DFT results

Within DFT-PBEsol, a neutral Mo vacancy defect in MoRu7 in Cmm2, No. 35 (32-atom supercell, Mo-rich conditions) is found to have a defect formation enthalpy ΔH_f of 3.20 eV. Within LAK, a neutral Al-on-Pt antisite in fluorite-type PtAl2 in Fm-3m (48-atom cell, Al-rich) (remark: doubtful: it includes the strain energy of another functional's geometry) is found to have a defect formation enthalpy ΔH_f of 0.06 eV. A neutral native Si interstitial in ordered Hf0.25Zr0.75SiS in I4mm, No. 107 (24 atoms per supercell, pure elements as reference) was studied in revPBE (remark: doubtful: it includes the strain energy of another functional's geometry), where its defect formation enthalpy ΔH_f equals 5.18 eV. Within SevenNet-l3i5 (machine-learned potential), a neutral O vacancy defect (site 2 of 8) in InGa3GeO8 in P1, No. 1 (26 atoms per supercell, pure elements as reference) is found to have a defect formation enthalpy ΔH_f of 4.16 eV. Within PET-OMat-S (machine-learned potential), a neutral Si vacancy defect (10-fold site) in TiNbSi4 in F222, No. 22 (36 atoms per supercell, pure elements as reference) is found to have a defect formation enthalpy ΔH_f of 2.12 eV. A neutral Pd antisite on the Si site (site 3 of 4) in Pt3PdSi4 in Pm, No. 6 (32 atoms per supercell, pure elements as reference) was studied in DFT-r2SCAN (remark: doubtful), where its defect formation enthalpy ΔH_f equals -0.04 eV. A neutral Ge vacancy defect (site 4 of 5) in ordered Sn0.125Ge0.625Si0.25 in R3m, No. 160 (32 atoms per supercell, pure elements as reference) was studied in DFT-PBE, where its defect formation enthalpy ΔH_f equals 2.38 eV. Within DFT-PBEsol, a neutral Rh vacancy defect in RhTe2 (rhodium ditelluride) in Pa-3, No. 205 (24-atom supercell, Te-rich conditions) is found to have a defect formation enthalpy ΔH_f of -0.28 eV. Within vdW-DF, a neutral Ge antisite on the Si site in Ge5Si in P3m1, No. 156 (24-atom supercell, Ge-rich conditions) (remark: doubtful: it includes the strain energy of another functional's geometry) is found to have a defect formation enthalpy ΔH_f of 0.62 eV. Within DFT-PBEsol, a neutral native Co interstitial in Co2Al5 in P63/mmc, No. 194 (28-atom supercell, Co-rich conditions) is found to have a defect formation enthalpy ΔH_f of 0.63 eV. Within r2SCAN+rVV10, a neutral Th antisite on the Na site in Na2ThF6 in P-62m, No. 189 (27 atoms per supercell, pure elements as reference) (remark: doubtful: it includes the strain energy of another functional's geometry) is found to have a defect formation enthalpy ΔH_f of 3.37 eV. Within r2SCAN+rVV10, a neutral Se vacancy defect in NbSnS3Se in P3m1, No. 156 (24 atoms per supercell, pure elements as reference) (remark: doubtful: it includes the strain energy of another functional's geometry) is found to have a defect formation enthalpy ΔH_f of 2.14 eV. Within MACE-MPA-0 (machine-learned potential), a neutral Ga antisite on the Te site in ordered GaTe0.25Se0.75 in P3m1, No. 156 (32 atoms per supercell, pure elements as reference) (remark: doubtful: it includes the strain energy of another functional's geometry) is found to have a defect formation enthalpy ΔH_f of 2.17 eV. A neutral O vacancy defect (next to 2 Al and 1 Ga) in β-GaAlO3 in C2/m, No. 12 (30 atoms per supercell, pure elements as reference) was studied in DFT-PBE, where its defect formation enthalpy ΔH_f equals 5.85 eV. Within r2SCAN+D3(BJ), a neutral O interstitial in WMo3Se8 in P-6m2 (36-atom cell, from the pure elements) (remark: doubtful: the cells may differ in a second way, such as a distortion that only some of them made, so their differences needn't come from the stated change) is found to have a defect formation enthalpy ΔH_f of 0.28 eV. Within DFT-PBEsol, a neutral P vacancy in CuAu-ordered Ga2PAs in P-4m2 (32-atom cell, from the pure elements) is found to have a defect formation enthalpy ΔH_f of 3.47 eV. A neutral Sn vacancy in Hf2CSn MAX phase in P63/mmc (32-atom cell, from the pure elements) was studied in DFT-PBE (remark: doubtful: it includes the strain energy of another functional's geometry), where its defect formation enthalpy ΔH_f equals 2.27 eV. A neutral In vacancy defect in ordered InP0.5As0.5 in P-4m2, No. 115 (32 atoms per supercell, pure elements as reference) was studied in PET-OMat-S (machine-learned potential), where its defect formation enthalpy ΔH_f equals 3.49 eV. Within vdW-DF-C09, a neutral H interstitial in ordered ZnS0.5Te0.5 in P3m1, No. 156 (36 atoms per supercell, pure elements as reference) (remark: doubtful: it includes the strain energy of another functional's geometry) is found to have a defect formation enthalpy ΔH_f of 1.44 eV. A neutral Te vacancy (next to 3 Mo) in WMoTe4 in P-6m2 (24-atom cell, from the pure elements) was studied in MACE-MPA-0 (machine-learned potential) (remark: doubtful: it includes the strain energy of another functional's geometry), where its defect formation enthalpy ΔH_f equals 2.23 eV. A neutral Bi vacancy defect in a sheet of Bi2Te3 (dibismuth tritelluride) (35-atom supercell, Bi-rich conditions) was studied in DFT-PBE (remark: doubtful: it includes the strain energy of another functional's geometry), where its defect formation enthalpy ΔH_f equals 2.75 eV. Within PET-OMat-S+D3(BJ) (machine-learned potential), a neutral Te vacancy (site 1 of 5) in BiSb3STe5 in Cm (30-atom cell, from the pure elements) is found to have a defect formation enthalpy ΔH_f of 1.45 eV. Within vdW-DF, a neutral Mo antisite on the Se site (next to 3 Mo) in WMo2S4Se2 in P3m1, No. 156 (36 atoms per supercell, pure elements as reference) (remark: doubtful: it includes the strain energy of another functional's geometry) is found to have a defect formation enthalpy ΔH_f of 3.82 eV. A neutral In vacancy defect in In2GeSiO7 in Cm, No. 8 (33 atoms per supercell, pure elements as reference) was studied in MACE-MPA-0 (machine-learned potential), where its defect formation enthalpy ΔH_f equals 8.77 eV. A neutral Ga vacancy defect in MAX-phase Mo2GaC (32 atoms per supercell, pure elements as reference) was studied in DFT (LDA) (remark: doubtful: it includes the strain energy of another functional's geometry), where its defect formation enthalpy ΔH_f equals 2.43 eV. A neutral N interstitial in MnP-type PdGe in Pnma (32-atom cell, Ge-rich) was studied in PET-OMAD-S (machine-learned potential), where its defect formation enthalpy ΔH_f equals 2.31 eV. Within DFT-PBE, a neutral Se vacancy defect in ordered HgS0.5Se0.5 in P3m1, No. 156 (36 atoms per supercell, pure elements as reference) is found to have a defect formation enthalpy ΔH_f of 1.85 eV. A neutral Al vacancy defect (site 1 of 2) in GaAl2BAs4 in Cm, No. 8 (32 atoms per supercell, pure elements as reference) was studied in DFT-r2SCAN (remark: doubtful), where its defect formation enthalpy ΔH_f equals 3.17 eV. A neutral Cd antisite on the Zn site in ordered Cd0.5Zn0.5SiO3 in R3, No. 146 (40 atoms per supercell, pure elements as reference) was studied in PET-OMat-S (machine-learned potential), where its defect formation enthalpy ΔH_f equals 0.71 eV. A neutral O vacancy (next to 2 Cu) in Ag3Cu5O4 in Cm (24-atom cell, from the pure elements) was studied in DFT-r2SCAN (remark: doubtful: it includes the strain energy of another functional's geometry), where its defect formation enthalpy ΔH_f equals 1.65 eV. A neutral Sn antisite on the Ti site in D019 Ti3Sn (24-atom supercell, Sn-rich conditions) was studied in PET-MAD-S 1.6 (machine-learned potential), where its defect formation enthalpy ΔH_f equals 0.08 eV. Within DFT-r2SCAN, a neutral N vacancy defect (site 6 of 6) in In4GaAlN6 in P3m1, No. 156 (36 atoms per supercell, pure elements as reference) (remark: doubtful: it includes the strain energy of another functional's geometry) is found to have a defect formation enthalpy ΔH_f of 1.73 eV.